gas-phase reaction TaCl5(NCMe) → TaCl5 + MeCN, NCMe: acetonitrile by ωB97M-V//PBE0-D3(BJ) (remark: not checked against measurements) => ΔG_rxn at 500 K and 1 bar 5 kJ mol⁻¹, ΔG_rxn at 700 K and 1 bar -25 kJ mol⁻¹
the gas-phase reaction [AlMe2Br]2 → 2 AlMe2Br by ωB97M-V//PBE0-D3(BJ) => ΔG_rxn at 500 K and 1 bar 24 kJ mol⁻¹, ΔG_rxn at 700 K and 1 bar -14 kJ mol⁻¹